Calculated properties

Task: estimate the r²SCAN result for orthorhombic Pd3Cu4Au4 in Immm.
Answer: formation energy -0.09 eV/atom

Q: What does r2SCAN+rVV10 give for monoclinic Tl2UPuSe4 in P2/m?
A: The electron effective mass is 4.90 m_0.

Q: What does r²SCAN give for orthorhombic CeAc2N3 in Cmc21?
A: The E_above_hull is 47 meV/atom, the E_coh is 5.61 eV/atom, the mass density is 7.55 g cm⁻³ and the energy of formation including the spin-orbit interaction is -1.385 eV/atom.

Task: estimate the r²SCAN result for rhombohedral EuSc(BO3)2 in R-3.
Answer: average Eu Bader charge 2.20 e, average Sc Bader charge 2.19 e, average B Bader charge 2.41 e and average O Bader charge -1.54 e

Q: What does r²SCAN give for tetragonal HfRhCuZn in I-4m2?
A: The D(EF) with spin-orbit interaction is 0.26 per eV per atom and the SOC-corrected cohesive energy is 4.63 eV/atom.

Task: estimate the r²SCAN result for orthorhombic TaNiRuPd in Pmmm.
Answer: mean atomic volume 13.9 Å3/atom

Task: estimate the r²SCAN result for tetragonal CuAu7Ga2Sb2 in I4/mmm.
Answer: Im ε_inter at ħω = 0.5 eV 106, Im ε_inter at ħω = 0.75 eV 65, Im ε_inter at ħω = 1 eV 53, Im ε_inter at ħω = 1.25 eV 41, Im ε_inter at ħω = 1.5 eV 29 and Im ε_inter at ħω = 2 eV 15

Q: What does r2SCAN+U give for monoclinic Sr2VO(AsO4)2 in Cc?
A: The mean atomic volume is 13.0 Å3/atom.

Task: estimate the r²SCAN result for orthorhombic Ca2AlSi2 in Immm.
Answer: average Ca Bader charge 1.32 e, average Al Bader charge 0.84 e and average Si Bader charge -1.74 e

Task: estimate the r²SCAN result for Sr3Al11 in Immm.
Answer: resistivity × MFP, worst axis 23.6 ×10⁻¹⁶ Ω m²

Q: What does r2SCAN+U+rVV10 shifted to the HSE06 gap give for monoclinic KPbCoBr5 in C2/c?
A: The RI (long-wavelength limit) is 1.89, the high-frequency dielectric constant is 3.58, the n(589 nm) is 1.96, the long-wavelength birefringence is 0.032, the birefringence (λ = 589 nm) is 0.034 and the V-number is 19.

Q: What does r2SCAN + SOC give for orthorhombic Cr5Fe in Cmmm?
A: The m_orb(Fe) for M ∥ b is 0.035 μ_B and the orbital moment μL of Fe for spins parallel to the a axis is 0.032 μ_B.

Q: What does r²SCAN give for orthorhombic Sr2PN3 in Cmcm?
A: The E_above_hull is 96 meV/atom, the E_coh is 4.67 eV/atom and the mass density is 4.55 g cm⁻³.

Task: estimate the r2SCAN+rVV10 result for monoclinic Sr3AsP in P21/c.
Answer: B/G ratio 1.76, longitudinal wave speed cL 4.12 km/s, shear sound velocity 2.34 km/s, mean sound speed 2.61 km/s, Debye temperature θD 246 K and lower limit of lattice thermal conductivity 0.49 W/mK

Q: What does r2SCAN+rVV10 give for triclinic C8H10N2OS in P-1?
A: The formation energy is -0.15 eV/atom.

Task: estimate the r²SCAN result for CaCu2GeSi in I4mm.
Answer: copper 3d occupation number per atom 9.7, mean energy of the filled copper 3d states measured from the Fermi level -3.48 eV, germanium 4s occupation number per atom 1.5, mean energy of the filled germanium 4s states measured from the Fermi level -8.90 eV, germanium 4p occupation number per atom 3.6 and mean energy of the filled germanium 4p states measured from the Fermi level -3.04 eV

Q: What does r2SCAN+rVV10 give for orthorhombic Cs2ZnHfS4 in Fddd?
A: The abs(CQ) for Zn is 7.32 MHz, the highest NQR transition frequency for Zn is 2.20 MHz, the Vzz(Hf) is -8.25 ×10²¹ V/m², the Hf-site field-gradient asymmetry parameter is 0.60, the abs(CQ) for Hf is 672 MHz and the highest NQR transition frequency for Hf is 139 MHz.

Q: What does r²SCAN give for orthorhombic Ta2NbW3Mo6 in Immm?
A: The mean atomic volume is 16.2 Å3/atom.

Q: What does r²SCAN give for MnSc3Se6 in R3?
A: The mean atomic volume is 23.5 Å3/atom.

Task: estimate the r²SCAN result for calcium ferrite-type CaAl2O4 in Pnma.
Answer: hole effective mass along the a axis 1.0 m_0, b-axis hole effective mass 5.9 m_0 and effective hole mass along the crystallographic c axis 6.4 m_0

Task: estimate the r2SCAN+rVV10 result for triclinic C6H10CuN8O6 in P-1.
Answer: electron DOS mass mde 9.3 m_0, conduction-band effective DOS at 300 K 7.1e+20 cm⁻³, energy separation to the next conduction band of the same spin 1.78 eV, E_CBM(opposite spin) − E_CBM 1.86 eV, effective mass (holes) 25 m_0 and density of states effective mass of holes 11 m_0

Q: What does r²SCAN give for LuAl in Pbcm?
A: The Im ε_inter at ħω = 0.5 eV is 73, the Im ε_inter at ħω = 0.75 eV is 50, the Im ε_inter at ħω = 1 eV is 43, the Im ε_inter at ħω = 1.25 eV is 32, the Im ε_inter at ħω = 1.5 eV is 30 and the Im ε_inter at ħω = 2 eV is 20.

Q: What does r2SCAN+rVV10 give for yellow-phase RbSnI3 in Pnma?
A: The calculated minimum direct band gap is 2.30 eV and the calculated band gap including spin-orbit coupling is 2.07 eV.

Q: What does r2SCAN+U give for rhombohedral TiVF6 in R-3?
A: The bandgap pressure coefficient αP is -39.4 meV/GPa, the calculated band gap volume deformation potential is 0.43 eV, the calculated hydrostatic deformation potential of the lowest direct gap (dE/d ln V) is 0.95 eV, the volume dependence of the magnetic moment, ∂ln m/∂ln V is -0.01 and the B is 10.9 GPa.

Task: estimate the r²SCAN result for AgCuIn10S16 in P-4m2.
Answer: energy offset between the first and second valence bands 0.01 eV

Task: estimate the r²SCAN result for monoclinic Ca2Rh3P2 in C2/m.
Answer: shortest Rh–P bond length 2.31 Å and shortest Ca–P bond length 2.88 Å

Task: estimate the r²SCAN result for orthorhombic Zn2SiAs3 in Imm2.
Answer: mean energy of the filled arsenic 4p states measured from the Fermi level -2.79 eV

Task: estimate the r²SCAN result for rhombohedral Sc2In2S in R-3m.
Answer: average Sc Bader charge 1.47 e, average In Bader charge -0.62 e and average S Bader charge -1.71 e

Task: estimate the r²SCAN result for tetragonal Pd4Au3Sn in I4/mmm.
Answer: modulus of rigidity (G) 37.5 GPa, elastic modulus (E) 104 GPa, Poisson coefficient 0.39, mass density 14.3 g cm⁻³, B 162 GPa and universal anisotropic index 2.5

Q: What does r2SCAN+rVV10 give for NaCaBiCl6 in P-31c?
A: The ab-plane hole mass is 8.5 m_0 and the effective hole mass along the crystallographic c axis is 25 m_0.

Q: What does r²SCAN give for orthorhombic TaFeNiRh in Pmmm?
A: The DOS(EF) is 0.34 per eV per atom.

Task: estimate the r2SCAN+rVV10 result for tetragonal Rb3Pb2Br5Cl2 in I4/mmm.
Answer: ab-plane hole mass 0.21 m_0